{"formula": "Hg2S6TeZn5", "sg": "R3m", "xc": "HSE06", "calculated smallest direct gap [eV]": 0.354}